Computed values

compound	symmetry	case	theory	remark	result
COH* dissociation to CO* + H* at the (10-15) surface of ruthenium	-	-	rev-vdW-DF2	this method missed its lab check	transition-state energy relative to the adsorbed reactant 0.37 eV
7 at.% F-doped silica glass (SiOF) modeled as Si36F8O68	-	one H2O molecule, at the bottleneck of one cell, in a ring of 8 Si and 8 O atoms, centered 1.72 Å from the nearest atom of the unperturbed glass, shortest contact H–F 1.91 Å	r2SCAN+rVV10	not checked against measurements; the glass is a bond-switching model	permeation barrier (highest point on the lowest-barrier path through the glass, relative to the free gas) 0.10 eV; Ea for diffusion (highest transition state on the easiest route through the glass vs. the most stable site) 0.67 eV; change in the permeation barrier due to zero-point motion 0.11 eV
otherwise H-passivated Si(001)-(2×1) surface with the first atom dimerized with a single C atom	-	reaction Cl* + H* → HCl(g) (recombinative desorption) at neighbouring atoms of two dimers in one row (Si-Cl and Si-H), in-plane supercell area 2.36 nm²	HSE06-D3(BJ)//r2SCAN+rVV10 with a CCSD(T) cluster correction	not checked against measurements; a state with two lone dangling bonds may have a lower, spin-polarized form	reaction energy with products still adsorbed 3.23 eV
RuI + CO dissociation channel of the isolated RuI(CO) molecule	-	-	B2GP-PLYP-D3(BJ)//ωB97X-D3(BJ)	not checked against measurements; a ground state's spin is unsure	dissociation energy at 0 K 1.95 eV
diamond-cubic Ge	Fd-3m	vacancy of Ge, at the measured lattice, charge -1, spin 1/2, about Cs symmetry, nucleus: Ge with 3 Ge at 2.51 to 2.53 Å, 3.35 Å from the atom with the most spin	r2SCAN on HSE06 geometries	probably depends on the cell's size; sensitive to the k-mesh; rough, as it's sensitive to the k-mesh; the isotropic part lacks core polarization	isotropic hyperfine coupling A_iso of the ⁷³Ge nucleus -18.7 MHz; anisotropic ⁷³Ge hyperfine coupling constant b (A∥ = a + 2b) 0.53 MHz
EtSH adsorbed on hydroxylated monoclinic HfO2(001), with 7.6 bridging OH per nm²	-	intact molecule, surface coverage 0.95 nm^-2	r2SCAN+rVV10	-	slab deformation energy 0.16 eV; ΔE_def of the adsorbate 0.02 eV; interaction energy of the deformed adsorbate and surface -1.11 eV; E_ads,nl (nonlocal dispersion part of the adsorption energy) -0.34 eV
amorphous InGaZnO4 (a-InGaZnO4)	-	O atom (bonded to 1 In, 1 Ga and 1 Zn; 3.62 Å from the defect) at an O vacancy holding one H (charge -1; as H on metal; the missing O was bonded to 2 In and 1 Ga; nearest metals In at 1.9 Å, In at 2.5 Å, Ga at 3.1 Å, Ga at 3.7 Å and Ga at 3.8 Å)	LAK on r2SCAN geometries	such values missed their lab check; a learned potential made the glass; it may ionize in a larger cell; metals trap two of the electrons, and in HSE06 such forms are almost never as stable as charge +1	electric quadrupole coupling constant C_Q of the O-17 nucleus 5.25 MHz
gas-phase ion-pair formation e⁻ + IrCp(CO)(CNMe) → IrCp(CNMe)⁻ + CO⁺ + e⁻	-	CNMe: methyl isocyanide	B2GP-PLYP-D3(BJ)//ωB97X-D3(BJ)	not checked against measurements	0 K thermochemical threshold energy 15.73 eV
WO3	P21/c, No. 14	Sb_W center, best-case growth conditions for incorporation, μ_Sb = -2.29 eV and μ_W = -5.96 eV with the elemental standard states as zero	r2SCAN with HSE06 band edges	not checked against measurements	formation energy at the VBM for charge state +2 0.64 eV; formation energy at the VBM for charge state 0 2.12 eV; formation energy at the VBM for charge state -1 3.08 eV; formation energy with the Fermi level at midgap 1.53 eV
electron-impact fragmentation of CoI(CO)3 gas into the anion CoI(CO)2⁻ and the cation CO⁺	-	-	PBE0-D3(BJ)//ωB97X-D3(BJ)	not checked against measurements; a ground state's spin is unsure	0 K thermochemical threshold energy 13.16 eV
bare Mo(110)	-	inhibitor layer of (diethylamino)trimethylsilane (bound by SiMe3(NEt2) → C4H10N* + SiC3H9*), 1.54 nm² cell, 0.7 molecules per nm²	r2SCAN+rVV10	-	mean interatomic distance of the N-Mo bonds to the surface 2.21 angstrom; mean net Bader charge of the largest adsorbed fragment per molecule -0.58 e; supercell dipole moment change from the uninhibited surface, positive when the positive end points to the vacuum 0.86 e Å
amorphous SiO2 with 4.1 OH per nm²	-	reaction O-H* + Ir(acac)3 → O-Ir(acac)2* + Hacac (Ir(acac)3 = tris(acetylacetonato)iridium) at a full inhibitor layer of (dimethylamino)trimethylsilane (bound by SiMe3(NMe2) + H* → SiC3H9* + C2H7N; 2.8 per nm²), less one molecule per cell,, 1.45 nm² cell	r2SCAN+rVV10	not checked against measurements; one patch of a glass that a learned potential made; the slab has a lower form	reaction energy before product desorption, relative to the separated reactants 0.35 eV; overall reaction energy, separated reactants to separated products 1.41 eV
Si vacancy near the interface of pseudomorphic Si0.5Ge0.5 on Si(001)	-	7.7 Å from interface 1 on the Si0.5Ge0.5 side, at a site with 2 Ge and 2 Si nearest neighbours	HISS	one site in one model; shallow levels aren't counted	preferred charge state in the p-type limit (Fermi level at the Si0.5Ge0.5 VBM) 0.00 e; stable charge state at the CBM of Si0.5Ge0.5 -2 e
β-Ga2O3 (C2/m) with substitutional Si_Ga at a concentration of 1.6×10²¹ cm⁻³ (4.17% of Ga sites)	-	r2SCAN cell dimensions of the dopant-free crystal, periodic neutral dopants on 4-coordinate sites with O ligands, local point group m, spin-orbit effects excluded	HSE06 on r2SCAN geometries	this method missed its lab check	Moss–Burstein shift from rigid-band filling of the pure host to the same electron concentration 1.395 eV; optical effective mass for the same electron doping modeled by a rigid Fermi-level shift in the undoped host 0.466 mₑ; bare plasma energy for the same number of electrons in the rigid bands of the undoped host 2.17 eV
cubic zinc-blende AlN with 16.7% of the cations substituted by Yb	-	cell and ions relaxed to zero stress, single Al40Yb8N48 SQS cell	DFT (PBEsol)	not checked against measurements	lattice parameter a 4.500 angstrom
amorphous indium-gallium oxide (1:5 In:Ga)	-	Ga atom (with a share of the trapped electrons; neighbours O at 1.88, 1.91 and 2.11 Å; nearest metal Ga at 2.44 Å; 1.47 Å from the defect) at an O vacancy (charge 0; the missing O was bonded to 3 Ga; nearest metals Ga at 1.5 Å, Ga at 1.8 Å, Ga at 2.1 Å, Ga at 3.2 Å and Ga at 3.5 Å)	HSE06 on r2SCAN geometries	such values missed their lab check; a learned potential made the glass; the sign means little, as η is near 1	⁷¹Ga QCC (C_Q) -35.5 MHz; quadrupole asymmetry parameter η 0.93
TiO2 in the rutile structure with Er on 1 of the Ti sites and H on 1 of the interstitial sites in 8 formula units	-	lowest-energy configuration found, relaxed to zero stress, space group P1, parent rutile axes with a ≤ b	r2SCAN+rVV10	not checked against measurements; the cell is polar, so this may be a frozen ferroelectric's response; undoped rutile TiO2 comes out much too soft; includes local shifts around the defects	polarization estimated from nominal ionic charges 15.3 μC cm⁻²
C2H5-covered Al/Sc-terminated Al3Sc(111)	-	slab cell with a surface area of 1.16 nm²	RPBE//rev-vdW-DF2	not checked against measurements	average formation energy per adsorbed species at 0.9 per square nanometre, relative to CH4 and H2 in the gas phase 1.70 eV; average formation energy per adsorbed species at 1.7 per square nanometre, relative to CH4 and H2 in the gas phase 1.70 eV; average formation energy per adsorbed species at 3.4 per square nanometre, relative to CH4 and H2 in the gas phase 1.73 eV; average formation energy per adsorbed species at 5.2 per square nanometre, relative to CH4 and H2 in the gas phase 1.93 eV; average formation energy per adsorbed species at 6.0 per square nanometre, relative to CH4 and H2 in the gas phase 2.07 eV; average formation energy per adsorbed species at 6.9 per square nanometre, relative to CH4 and H2 in the gas phase 2.20 eV
Sc2Ru12P7	P-6	r2SCAN structure	PBEsol + Boltzmann transport with a constant mean free path	not checked against measurements	three-axis average of the transverse orbital MR at a field-mean free path product of 100 T nm 2.3 %; three-axis average of the transverse orbital MR at a field-mean free path product of 1000 T nm 70 %; orbital contribution to the longitudinal magnetoresistance at Bλ = 100 T nm, averaged over x, y and z 1.3 %; orbital contribution to the longitudinal magnetoresistance at Bλ = 1000 T nm, averaged over x, y and z 29 %
gas-phase dissociation TeMe(NHMe) → Te(NHMe) + CH3	-	-	PBE0-D3(BJ)//ωB97X-D3(BJ)	not checked against measurements	dissociation energy at 0 K 2.09 eV
Al(CH3)Br2 adsorbate on Al3Ti(110), Al-terminated	-	-	rev-vdW-DF2	-	ΔZPE_ads 0 eV; net Bader charge of the adsorbate -1.05 e; work function shift on adsorption at 1 adsorbate per 1.4 nm² 0.36 eV; harmonic ν_max of the adsorbate 3006 cm⁻¹
an adlayer of PF3 on Mo/N-terminated β-Mo2N(001)	-	1.08 nm² cell	rev-vdW-DF2	not checked against measurements; at best metastable in rev-vdW-DF2	mean energy of adsorption per adsorbed species at 0.9 nm⁻² (more negative = stronger binding, zero = unbound) -1.45 eV; mean energy of adsorption per adsorbed species at 3.7 nm⁻² (more negative = stronger binding, zero = unbound) -1.42 eV; mean energy of adsorption per adsorbed species at 4.6 nm⁻² (more negative = stronger binding, zero = unbound) -1.40 eV
reaction Ir(chd)* → Ir* + chd* on Ir(111)	-	chd: 1,3-cyclohexadiene	harmonic transition-state theory on RPBE//rev-vdW-DF2	DFT didn't follow the whole path	lg(k_fwd/s⁻¹) at 200 °C -8.0; lg(k_fwd/s⁻¹) at 300 °C -4.7; lg(k_fwd/s⁻¹) at 400 °C -2.4; log10(k_rev/s⁻¹) at 300 °C, per site at unit coverages 7.9
single Ir atom on suspended pristine single-layer 1H-MoS2, 2% biaxial tension applied	-	as adsorbed, periodic sheet model with 81 atoms	r2SCAN+rVV10	-	highest occupied molecular orbital (HOMO) energy with respect to the vacuum on the atom's side of the sheet -5.55 eV; ε_LUMO relative to E_vac on the atom's side -5.22 eV
the gas-phase dissociation SOF4⁻ → SF4 + O⁻	-	-	ωB97M-V//ωB97X-D3(BJ)	not checked against measurements	reaction energy for dissociation at 0 K 4.52 eV
clean Cu(111)	-	reaction Ru(dmbd)(CO)3 → Ru(dmbd)(CO)2* + CO* (Ru(dmbd)(CO)3 = tricarbonyl(2,3-dimethylbutadiene)ruthenium) at a full inhibitor layer of ethanol (bound by EtOH → C2H5O* + ½ H2; 4.7 per nm²), in-plane cell area 1.48 nm²	r2SCAN+rVV10	not checked against measurements; the inhibitors move aside, over an unknown barrier	reaction energy before product desorption, relative to the separated reactants 0.49 eV
(2×1) Si(001) with H termination everywhere else	-	band of the rock of GeH3 bonded to Ge (4 modes per cell) at the reacting site after the step Ge2H6(g) → GeH3* + GeH3* (at neighbouring atoms of two dimers in one row (bare Ge and bare Ge)), 2.4 nm² per periodic cell	DFT (PBEsol)	the product may have lower forms	intensity-weighted band center in the harmonic approximation 440 cm⁻¹
one Re atom on free-standing monolayer 1H-MoS2 with a vacancy of one Mo and all its six S neighbours	-	where it lands	r2SCAN+rVV10	-	QTAIM charge of Re -0.01 e; local magnetic moment on the Re atom from Hirshfeld partitioning 0.56 μ_B; total spin magnetic moment 1 μ_B; minimum Re–S distance 2.25 angstrom; minimum Re–Mo distance 2.60 angstrom
zincblende ZnSe	F-43m, No. 216	Cr_Zn center	r2SCAN meta-GGA	-	Bader charge of the Cr atom in charge state +2 1.28 e; Bader charge of the Cr atom in charge state +1 1.25 e; Bader charge of the Cr atom in charge state 0 1.11 e; Bader charge of the Cr atom in charge state -1 0.81 e
clean W(110)	-	surface W atom (bonded to 10 W, and to Al of the adsorbate; level with the adsorbate-free surface's top heavy atom; W-W 2.69 to 3.19 Å, W-adsorbate Al 3.19 Å) beside the adsorbed product of the step AlMe3 → AlMe2* + Me*, at a coverage of 0.88/nm²	r2SCAN on r2SCAN+rVV10 geometries	the product may have lower forms	Bader effective charge of tungsten in the ground state -0.03 e; final-state partial charge on W from Bader analysis, including the charge of the core hole -0.62 e
second transition state in the aqueous oxidation of the Si-H bond of SiH(SiH3)2-H (a cluster model of silicon) by HO2⁻	-	1 further explicit water, etchant at 1 mol/L, multistep oxidation; at this point: H-O forms, Si-H breaks and O-O breaks	B3LYP-D4/C-PCM	-	Si(central)–H(leaving) bond length 1.629 angstrom; unsigned wavenumber of the imaginary mode 671 cm⁻¹
ZrO2:(La,Ta) in the polar Pca2₁ phase, on 12.5% and 12.5% of cation sites respectively	-	σ = 0, one Zr24La4Ta4O64 SQS supercell, coherent polarization reversal with polar/spacer layer exchange	r2SCAN+rVV10	the polar phase is strongly distorted	transition-state cell volume normalised by the number of cation sites 35.43 Å3; calculated E_gap (at the transition state) 4.12 eV